{"compound": "Mg2TeS", "space_group": "R3m", "method": "r2SCAN+rVV10 and r2SCAN", "remark": "signs depend on the cell's orientation", "piezoelectric modulus e15 [C m⁻²]": -0.11, "piezoelectric modulus e22 [C m⁻²]": -0.15, "piezoelectric modulus e31 [C m⁻²]": -0.07, "piezoelectric modulus e33 [C m⁻²]": 0.32}
{"compound": "Ga2SiTe", "space_group": "I-42d, #122", "method": "r2SCAN+rVV10 and r2SCAN", "remark": "signs depend on the cell's orientation", "piezoelectric modulus e14 [C m⁻²]": 0.29, "piezoelectric modulus e36 [C m⁻²]": 0.33}
{"compound": "barium silver arsenide BaAgAs", "space_group": "P-6m2, #187", "method": "r2SCAN+rVV10 and r2SCAN", "remark": "signs depend on the cell's orientation", "piezoelectric modulus e22 [C m⁻²]": -0.04}
{"compound": "lanthanum gadolinium oxide La13Gd3O24", "space_group": "C2, #5", "method": "r2SCAN and HSE06", "remark": "signs depend on the cell's orientation", "piezoelectric modulus e34 [C m⁻²]": -0.05, "piezoelectric modulus e36 [C m⁻²]": -0.01}
{"compound": "silver beryllium tin selenide Ag2BeSnSe4", "space_group": "I-4, #82", "method": "r2SCAN+rVV10 and r2SCAN", "remark": "signs depend on the cell's orientation", "piezoelectric modulus e14 [C m⁻²]": 0.37, "piezoelectric modulus e15 [C m⁻²]": 0.00, "piezoelectric modulus e31 [C m⁻²]": 0.03, "piezoelectric modulus e36 [C m⁻²]": 0.08}
{"compound": "indium gallium oxide InGa3O6", "space_group": "Cm, #8", "method": "r2SCAN", "remark": "signs depend on the cell's orientation", "piezoelectric modulus e11 [C m⁻²]": -1.20, "piezoelectric modulus e12 [C m⁻²]": -2.45, "piezoelectric modulus e13 [C m⁻²]": -0.81, "piezoelectric modulus e15 [C m⁻²]": 0.08, "piezoelectric modulus e24 [C m⁻²]": 1.21, "piezoelectric modulus e26 [C m⁻²]": 0.00}
{"compound": "NdP3O9·3H2O", "space_group": "P-6, #174", "method": "r2SCAN", "remark": "signs depend on the cell's orientation", "piezoelectric modulus e11 [C m⁻²]": -0.18, "piezoelectric modulus e22 [C m⁻²]": 0.09}
{"compound": "calcium magnesium hydride Ca4Mg3H14", "space_group": "P-62m, #189", "method": "r2SCAN", "remark": "signs depend on the cell's orientation", "piezoelectric modulus e11 [C m⁻²]": -0.58}